Computed values

compound  space group  method  result
trigonal Mg<sub>2</sub>GeI<sub>6</sub>  P-31m, No. 162  r²SCAN+rVV10  rms displacement along one axis at 298 K (Mg) 0.148 Å; rms displacement along one axis at 298 K (Ge) 0.141 Å; rms displacement along one axis at 298 K (I) 0.135 Å
monoclinic Ca<sub>2</sub>ZrSi<sub>4</sub>O<sub>12</sub>  P2<sub>1</sub>/m, No. 11  DFT (r2SCAN)  rms displacement along one axis at 298 K (Ca) 0.093 Å; rms displacement along one axis at 298 K (Zr) 0.067 Å; rms displacement along one axis at 298 K (Si) 0.070 Å; rms displacement along one axis at 298 K (O) 0.104 Å
monoclinic Sr<sub>2</sub>LuIrO<sub>6</sub>  P2<sub>1</sub>/c, No. 14  DFT (r2SCAN)  rms displacement along one axis at 298 K (Sr) 0.090 Å; rms displacement along one axis at 298 K (Lu) 0.060 Å; rms displacement along one axis at 298 K (Ir) 0.051 Å; rms displacement along one axis at 298 K (O) 0.090 Å
Cs2UO2Se2  C2/m  r²SCAN+rVV10  rms displacement along one axis at 298 K (Cs) 0.138 Å; rms displacement along one axis at 298 K (U) 0.100 Å; rms displacement along one axis at 298 K (O) 0.132 Å; rms displacement along one axis at 298 K (Se) 0.124 Å